## Cd–S bond cleavage in Cd(OH)(H2O)2-SH (a cluster model of CdS) by HCl in aqueous solution, 3 additional explicit water molecules, 1 M preassociated etchant, incoming ligand binds to the metal first
LC-ωPBE-D3(BJ)/SMD//B3LYP-D4 results
remark: this method missed its lab check; the metal has fewer neighbors than in many solids, so may react far more easily than its film; the metal may hold too few waters; ωB97M-V's barriers on metals are below measured ones
Δ‡G at 25 °C (greatest increase from the reactants or any preceding local minimum): 60.6 kJ mol⁻¹
base-10 logarithm of the per-bond Eyring rate in s⁻¹ at 25 °C and a pre-associated etchant concentration of 1 mol L⁻¹: 2.2

## amorphous oxide of In and Zn in the atomic ratio 1:2, In atom (bonded to 5 O; 2.54 Å from the defect) at an O vacancy holding two H (charge +2; as one H on metal and a hydroxyl; the missing O was bonded to 1 In and 3 Zn; nearest metals Zn at 1.9 Å, Zn at 2.0 Å, In at 2.2 Å, Zn at 2.2 Å and Zn at 2.8 Å)
LAK on r2SCAN geometries results
remark: such values missed their lab check, which had only other elements; a learned potential made the glass
C_Q(¹¹⁵In): 207 MHz

## Br adsorbed on clean Ir(100), coverage 13.6 nm⁻², 1.18 nm^2 surface supercell
r2SCAN+rVV10 results
remark: a rebuilt layer, which a real surface needn't reach
⟨q_Bader⟩, added Br, CN_Ir = 2: -0.20 e
mean Br-Ir bond length for added Br bonded to 2 Ir: 2.516 Å

## Al2SiO5 on GaN(0001), N atom (bonded to 1 Ge at 1.90 Å and 3 Ga at 1.98 to 2.00 Å; bonded to the added Ge; 1.5 Å into the GaN from the interface at the Ga face (0001) of GaN) at a Ga dangling bond (backed by three N) with Ge in place of the Ga (charge +1; spin moment 1 μB; 0.9 Å into the GaN from the interface at the Ga face (0001) of GaN) in a stack
PBEsol ΔSCF on HSE06 geometries results
remark: atoms' shifts narrowly missed their lab check; one small model of the interface; the mean of any spin-split line
N 1s XPS peak shift towards higher binding energy from the mean peak position inside defect-free GaN: 0.79 eV

## anatase TiO2 [I4_1/amd, No. 141], substitutional N impurity at the O site, net spin moment: 1 μB for charge +4, 2 μB for charge +3, metastable defect configuration for charge +4
DFT-r2SCAN results
remark: it has rearranged away from the named sites; one charge is never the lowest (negative U); one vibration describes it poorly; from an extrapolated curve; such values missed their lab check
dimensionless Huang–Rhys coupling constant S for the defect relaxing in charge state +4 from its charge +3 geometry: 21
dimensionless Huang–Rhys coupling constant S for the defect relaxing in charge state +3 from its charge +4 geometry: 80

## InAl3P4 [P-43m], Bi on Al's site, an ordered alloy
DFT-r2SCAN results
number of singly occupied orbitals in the +2 charge state: 0.0
number of singly occupied orbitals in the +1 charge state: 1
number of singly occupied orbitals in the 0 charge state: 0.0
Bi local moment for q = +1 (PAW sphere): -0.01 Bohr magnetons

## aqueous-phase oxidation of GeH2(OH)-SGeH3 (a model cluster for GeS2) with H2O2 at the Ge-S bond, explicit solvation by 3 extra waters, 1 molar etchant, oxidation in more than one elementary step
ωB97M-V/SMD//B3LYP-D4 results
remark: this method missed its lab check; B3LYP-D4 and ωB97M-V disagree, so the saddle may be misplaced; probably too high, as this functional overestimates saddles with a long O-O bond
lg(k/s⁻¹) per bond from Eyring theory at 25 °C and c(etchant) = 1 mol/L: -14.7
common logarithm of the per-bond second-order rate constant k_2 in L mol⁻¹ s⁻¹ (Eyring theory, 25 °C, infinite dilution): -14.7

## ordered Mg0.5Zn0.5O [Pmc2_1, No. 26], substitutional Li impurity at the Mg site, ordered compound, μ_i set to the pure elements
rev-vdW-DF2 with HSE06 band edges results
remark: not checked against measurements
defect formation energy with E_F halfway between the VBM and CBM: 2.86 eV
preferred defect charge q with the electron chemical potential at mid-gap: -1 e